Tl3I2Cl in C2/c by HSE06 hybrid DFT → theoretical energy gap 2.71 eV
KCoZrS3 in Cmcm by HSE06 hybrid DFT → theoretical energy gap 1.04 eV
Cu1 Pd1 Se2 in Pmna by HSE06 hybrid DFT → theoretical energy gap 0.00 eV
Ag1 Br6 Fr2 Sb1 in Fm-3m by HSE06 hybrid DFT → theoretical energy gap 1.51 eV